Calculated properties

Task: estimate the r2SCAN result for intermetallic ZrVSn (P4/nmm, tetragonal).
Answer: density of states N(E) averaged over approximately EF ± 0.2 eV 0.508 states/eV per atom